First-principles data

ZrTi3Zn8 (space group #156)
functional: DFT-r2SCAN
electrons per atom (filled shells, Zr 4d): 3.7
band centre from the Fermi level (filled shells, Zr 4d): -1.83 eV
electrons per atom (filled shells, Ti 3d): 3.1
band centre from the Fermi level (filled shells, Ti 3d): -1.27 eV
electrons per atom (filled shells, Zn 3d): 9.9
band centre from the Fermi level (filled shells, Zn 3d): -7.50 eV

RbAuCl2 (space group #166)
functional: r2SCAN+rVV10
electrons per atom (filled shells, Rb 4p): 6.0
band centre from the valence band top (filled shells, Rb 4p): -9.14 eV
electrons per atom (filled shells, Au 5d): 9.6
band centre from the valence band top (filled shells, Au 5d): -1.33 eV
electrons per atom (filled shells, Cl 3p): 5.6
band centre from the valence band top (filled shells, Cl 3p): -2.12 eV

Y3Ag2Zn9 (space group #71)
functional: DFT-r2SCAN
states at the Fermi level: 0.43 per eV per atom

Sr2AgGaF8 (space group #12)
functional: DFT-r2SCAN
field gradient Vzz (Ga): -1.50 ×10²¹ V/m²
field gradient's asymmetry (Ga): 0.99
quadrupole coupling size (Ga): 6.20 MHz
highest NQR line (Ga): 3.57 MHz